Q: What does r²SCAN + Boltzmann transport with a constant mean free path give for NbGa3 in I4/mmm (r2SCAN structure) (remark: not checked against measurements)?
A: The transverse orbital magnetoresistance Δρ/ρ at Bλ = 100 T nm (averaged over three axes) is 3.3 %, the transverse orbital magnetoresistance Δρ/ρ at Bλ = 1000 T nm (averaged over three axes) is 76 %, the orbital contribution to the longitudinal magnetoresistance at Bλ = 100 T nm, averaged over x, y and z is 0.77 % and the orbital contribution to the longitudinal magnetoresistance at Bλ = 1000 T nm, averaged over x, y and z is 6.9 %.

Q: What does transition-state theory on r²SCAN+rVV10 give for the reaction Mo(CO)5* + H2 → Mo(CO)5(H2) (which leaves the surface) on OH-terminated amorphous SiO2 (4.1 groups/nm²) with Mo(CO)5* from Mo(CO)6 adsorption (CO given off as the byproduct) (1.45 nm² slab cell, gas phase at 10 Pa) (remark: not checked against measurements; one patch of a glass that a learned potential made; the slab has a lower form)?
A: The log10(k_des/s⁻¹) of the gaseous product at 250 °C is 11.3 and the log10 of the reactive sticking probability at 250 °C is -5.0.

Q: What does rev-vdW-DF2 give for the Mo(acetylacetonate)2 adsorbate on the Mo(110) slab (acac: acetylacetonate)?
A: The net QTAIM charge on the adsorbate is -2.24 e, the adsorption-induced work function change at a coverage of one adsorbate per 1.75 nm² is -1.13 eV and the top harmonic vibrational frequency of the adsorbed species is 3061 cm-1.

Task: estimate the optB86b-vdW on r²SCAN geometries result for Si diffusion via vacancies in TiAl3 in #139 (occupying the Al lattice site, associated with a missing Al atom) (remark: not checked against measurements).
Answer: impurity–vacancy binding energy (positive if attractive) 0.09 eV

Task: estimate the r²SCAN with HSE06 band edges result for a Ta_i center in beta-Si3N4 (remark: a lower state may be missing; a charge may not be stable; the carriers may be the host's own).
Answer: highest stable charge q 4 e

Task: estimate the ωB97M-V/SMD//B3LYP-D4 result for the aqueous reaction of the NH2O⁻ ion with B(OH)2-OSi(OH)3 (a model cluster for borosilicate glass) that breaks the B–O bond (3 added explicit waters, c(etchant) = 1 mol/L, along the associative path) (remark: this method missed its lab check; the change with temperature is unreliable).
Answer: Gibbs free energy barrier at 80 °C (largest rise from the reactants or any preceding minimum) 45.3 kJ mol⁻¹ and common logarithm of the transition-state theory (TST) rate per bond per second in 1 molar etchant at 80 °C 6.2

Q: What does r²SCAN give for P_Se–V_Se in 2H-WSe2 (2H polytype, at the measured lattice, charge 0, C3v symmetry, atom: the defect's P, with 3 W as neighbours)?
A: The single-atom spring constant k_max along the stiffest direction with all other atoms clamped is 15.5 eV/Å², the intermediate principal value of the onsite force-constant tensor Φ_ii (all other atoms clamped) is 15.2 eV/Å² and the on-site IFC (softest axis, other atoms fixed) is 15.2 eV/Å².

Q: What does r²SCAN give for Cu at the Mo/SiO2 coincidence phase boundary, (110) plane of Mo against the O-terminated (0001) plane of α-quartz SiO2 (most favourable interstitial site, a single solute atom per 1.19 nm², 17:6 in-plane cell ratio, misoriented by 4.7°, SiO2 strained -0.9%/-4.3%) (remark: not checked against measurements; an idealized interface, with no sites tried inside the SiO2; the partner has distorted)?
A: The segregation energy relative to a substitutional site in bulk Mo (negative = favorable segregation) is -1.37 eV.

Task: estimate the r²SCAN result for a Ga atom (with a share of the trapped electrons; neighbours O at 1.86, 1.92 and 1.96 Å; nearest metal Zn at 2.57 Å; 1.54 Å from the defect) at an O vacancy (charge 0; the missing O was bonded to 1 Ga and 2 Zn; nearest metals Ga at 1.5 Å, Zn at 1.6 Å, Zn at 2.0 Å, Zn at 3.5 Å and Zn at 3.6 Å) in amorphous In-Ga-Zn-O (In:Ga:Zn = 1:1:2) (remark: a learned potential made the glass).
Answer: excess s-electron population in the atomic sphere over that of the same atom in the absence of the defect 0.09

Task: estimate the PBE0-D3(BJ)//ωB97X-D3(BJ) result for the gas-phase dissociative ionization e⁻ + BCl3(NCMe) → BCl2(NCMe)⁺ + Cl + 2 e⁻ (NCMe: acetonitrile) (remark: not checked against measurements).
Answer: 0 K thermochemical threshold energy 9.98 eV

Q: What does BEEF-vdW on rescaled rev-vdW-DF2 geometries give for one chlorine atom incorporated on the scandium sublattice of Al3Sc at 2.6 Å below the Al/Sc-terminated (111) face (optimized geometry has Cl off its nominal site) (remark: the same calculation in rev-vdW-DF2 missed its lab check on pure metals)?
A: The reaction energy for substituting Cl for Sc, consuming HCl(g) and yielding ½ H2(g) and Sc(s) is 3.22 eV and the segregation energy relative to the equivalent site 4.9 Å below the surface (negative if this site is favored) is -1.22 eV.

Task: estimate the ωB97M-V//ωB97X-D3(BJ) result for the gas-phase dissociation Hthd⁻ → thd⁻ + H (parent molecule: 2,2,6,6-tetramethyl-3,5-heptanedione (enol), thd: the neutral radical of the 2,2,6,6-tetramethyl-3,5-heptanedionato ligand) (remark: not checked against measurements; more diffuse functions might bind the anion more; the ion is at best metastable; a dipole-bound anion wouldn't show in this basis).
Answer: 0 K dissociation energy 1.35 eV